DFT results

[transition-state theory on HSE06-D3(BJ)//r2SCAN+rVV10] hydrogen-terminated silicon (111) with one Si-H bond per top-layer atom, etch step (*Si)Si(OH)3 + H2O(g) + NH3(g) → *SiH + NH3(g) + Si(OH)4(g) (H2O breaking the last Si-Si back bond, with NH3 as the proton's relay; once the site has reacted with 2 H2O), 1.15 nm² cell (remark: r2SCAN+rVV10 missed its lab check on barriers; a higher saddle may lie on the way): log₁₀[k(25 °C)/s⁻¹] for reaction from the adsorbed complex = -5.2, log₁₀[k(250 °C)/s⁻¹] for reaction from the adsorbed complex = 1.6, log₁₀[k(600 °C)/s⁻¹] for reaction from the adsorbed complex = 5.1
[CCSD(T)//ωB97X-D3(BJ)] gaseous TaH, name: tantalum monohydride (remark: not checked against measurements; a ground state's spin is unsure): EA_vert = 0.74 eV, electron affinity (adiabatic) = 0.79 eV
[r2SCAN] amorphous oxide with a metal composition of In:Ga:Zn = 4:1:1, O atom (bonded to 4 In; 3.15 Å from the defect) at an O vacancy holding one H (charge -1; as H on metal; the missing O was bonded to 4 In; nearest metals In at 1.8 Å, In at 2.0 Å, In at 2.6 Å, In at 2.8 Å and In at 3.4 Å) (remark: not checked against measurements; a learned potential made the glass; it may ionize in a larger cell; metals trap two of the electrons, and in HSE06 such forms are almost never as stable as charge +1; without the cell's charged background, about 0.2 eV higher per unit of positive charge; with the core hole its sign may differ): O 1s binding energy shift without final-state effects, relative to the O average in the defect-free film = -0.24 eV, O 1s binding energy shift in the initial-state approximation, relative to the same atom without the defect = -0.03 eV
[harmonic transition-state theory on RPBE//rev-vdW-DF2] reaction Ni(cyclo[CCHCHCHCH])* → Ni* + cyclo[CCHCHCHCH]* on Ni-terminated δ-Ni2Si(100) (axes b < a < c) (remark: the saddle has no imaginary mode on a rigid slab): log10 kf(200 °C) in s⁻¹ = 5.5, log10 kf(300 °C) in s⁻¹ = 6.7, log10 kf(400 °C) in s⁻¹ = 7.6, log10 of the reverse rate constant in s⁻¹ at 300 °C, per site at unit coverages = 9.4